Ni2GeP (space group Pnma) / r2SCAN / nearest neighbours (Ni–P): 2.19 Å / nearest neighbours (Ni–Ge): 2.34 Å
LaNiAl9 (space group P63/mmc) / r2SCAN / nearest neighbours (Ni–Al): 2.47 Å / nearest neighbours (La–Al): 3.29 Å
Ge$_{2}$Mg$_{2}$Rh$_{3}$ (space group R3m, No. 160) / r2SCAN / nearest neighbours (Mg–Rh): 2.51 Å / nearest neighbours (Rh–Ge): 2.53 Å
Pd6ZnIn (space group P4/mmm) / r2SCAN / nearest neighbours (Pd–Zn): 2.74 Å / nearest neighbours (Pd–Pd): 2.75 Å / nearest neighbours (Pd–In): 2.80 Å
Ga$_{3}$La$_{3}$Si$_{2}$ (space group Cmcm, No. 63) / r2SCAN / nearest neighbours (Ga–Ga): 2.41 Å / nearest neighbours (Ga–Si): 2.45 Å / nearest neighbours (La–Ga): 3.09 Å / nearest neighbours (La–Si): 3.13 Å
AlBCdO$_{4}$ (space group I$\bar{4}$, No. 82) / r2SCAN / nearest neighbours (B–O): 1.48 Å / nearest neighbours (Al–O): 1.76 Å / nearest neighbours (Cd–O): 2.22 Å
NiP$_{2}$V$_{3}$ (space group Pmc2$_{1}$, No. 26) / r2SCAN / nearest neighbours (Ni–P): 2.19 Å / nearest neighbours (V–P): 2.31 Å
Rh$_{3}$YZn$_{2}$ (space group P6/mmm, No. 191) / r2SCAN / nearest neighbours (Rh–Zn): 2.51 Å / nearest neighbours (Y–Zn): 3.11 Å
Cl$_{4}$HgInTl (space group C2/m, No. 12) / r²SCAN+rVV10 / nearest neighbours (In–Cl): 2.37 Å / nearest neighbours (Hg–Cl): 3.21 Å / nearest neighbours (Tl–Cl): 3.25 Å
Zr2TaAl (space group Pmmm) / r2SCAN / nearest neighbours (Zr–Al): 2.96 Å / nearest neighbours (Zr–Ta): 2.99 Å
AgAlAuY (space group F$\bar{4}$3m, No. 216) / r2SCAN / nearest neighbours (Ag–Al): 2.94 Å / nearest neighbours (Y–Ag): 2.94 Å / nearest neighbours (Y–Au): 2.94 Å
MnSbTe2I (space group C2/m) / r²SCAN+rVV10 / nearest neighbours (Mn–Te): 2.81 Å / nearest neighbours (Sb–Te): 2.83 Å / nearest neighbours (Mn–I): 2.89 Å
Cl$_{4}$H$_{2}$LaPr (space group P$\bar{6}$m2, No. 187) / r²SCAN+rVV10 / nearest neighbours (La–H): 2.31 Å / nearest neighbours (Pr–H): 2.31 Å / nearest neighbours (Pr–Cl): 2.91 Å / nearest neighbours (La–Cl): 2.92 Å
AsBe$_{2}$H$_{2}$Na (space group P2$_{1}$/m, No. 11) / r2SCAN / nearest neighbours (Be–H): 1.49 Å / nearest neighbours (Be–As): 2.26 Å / nearest neighbours (Na–H): 2.48 Å
Al$_{5}$CaIr$_{2}$ (space group Immm, No. 71) / r2SCAN / nearest neighbours (Ir–Al): 2.40 Å / nearest neighbours (Ca–Ir): 3.26 Å
Al$_{5}$CrRu$_{6}$ (space group Cmmm, No. 65) / r2SCAN / nearest neighbours (Cr–Ru): 2.54 Å / nearest neighbours (Ru–Al): 2.55 Å
Al$_{5}$Co$_{2}$PdTi$_{2}$ (space group P4/mbm, No. 127) / r2SCAN / nearest neighbours (Co–Al): 2.40 Å / nearest neighbours (Ti–Co): 2.52 Å / nearest neighbours (Pd–Al): 2.70 Å
YMg5Ag (space group Cmcm) / r2SCAN / nearest neighbours (Mg–Ag): 2.73 Å / nearest neighbours (Y–Ag): 2.99 Å / nearest neighbours (Mg–Mg): 3.00 Å
C$_{21}$H$_{16}$NOP (space group P$\bar{1}$, No. 2) / r²SCAN+rVV10 / nearest neighbours (H–N): 1.04 Å / nearest neighbours (C–H): 1.08 Å / nearest neighbours (C–O): 1.25 Å / nearest neighbours (C–C): 1.36 Å / nearest neighbours (C–N): 1.37 Å / nearest neighbours (C–P): 1.83 Å
P$_{6}$Pd$_{4}$Sr (space group C2/c, No. 15) / r2SCAN / nearest neighbours (P–P): 2.18 Å / nearest neighbours (Pd–P): 2.35 Å / nearest neighbours (Sr–Pd): 2.83 Å
AuPtRhZn$_{3}$Zr$_{3}$ (space group P$\bar{6}$, No. 174) / r2SCAN / nearest neighbours (Au–Zn): 2.62 Å / nearest neighbours (Pt–Zn): 2.67 Å / nearest neighbours (Rh–Zn): 2.67 Å / nearest neighbours (Zr–Rh): 2.76 Å
SrLa4Pd4 (space group I4/m) / r2SCAN / nearest neighbours (La–Pd): 2.94 Å / nearest neighbours (Sr–Pd): 3.19 Å
AgF$_{5}$K (space group C2/m, No. 12) / r2SCAN / nearest neighbours (Ag–F): 1.91 Å / nearest neighbours (K–F): 2.75 Å
AlPSr (space group Pnma, No. 62) / r2SCAN / nearest neighbours (Al–P): 2.42 Å / nearest neighbours (Sr–P): 3.02 Å
As$_{2}$Hf$_{3}$Mo$_{3}$P (space group P$\bar{6}$2m, No. 189) / r2SCAN / nearest neighbours (Mo–P): 2.45 Å / nearest neighbours (Mo–As): 2.69 Å / nearest neighbours (Hf–As): 2.76 Å
BaCaLa$_{2}$ (space group P4mm, No. 99) / r2SCAN / nearest neighbours (La–La): 3.67 Å / nearest neighbours (Ba–Ba): 3.92 Å / nearest neighbours (Ca–Ca): 3.92 Å
Cs3NaNp2O9 (space group P-3m1) / r2SCAN / nearest neighbours (Np–O): 1.93 Å / nearest neighbours (Na–O): 2.59 Å / nearest neighbours (Cs–O): 3.08 Å
BaSr$_{2}$Zn$_{2}$ (space group C2/c, No. 15) / r2SCAN / nearest neighbours (Zn–Zn): 2.59 Å / nearest neighbours (Sr–Zn): 3.21 Å / nearest neighbours (Ba–Zn): 3.56 Å
CuV (space group P2$_{1}$/m, No. 11) / r2SCAN / nearest neighbours (Cu–Cu): 2.53 Å / nearest neighbours (V–V): 2.53 Å
Br$_{9}$Nb$_{3}$Rb$_{2}$ (space group C2/m, No. 12) / r²SCAN+rVV10 / nearest neighbours (Nb–Br): 2.60 Å / nearest neighbours (Rb–Br): 3.30 Å
Li$_{2}$S$_{6}$UY$_{2}$ (space group C2/m, No. 12) / r2SCAN / nearest neighbours (U–S): 2.67 Å / nearest neighbours (Y–S): 2.71 Å / nearest neighbours (Li–S): 2.72 Å
CuF$_{6}$LiSc (space group P4$_{2}$nm, No. 102) / r²SCAN+U / nearest neighbours (Cu–F): 1.92 Å / nearest neighbours (Li–F): 1.98 Å / nearest neighbours (Sc–F): 1.99 Å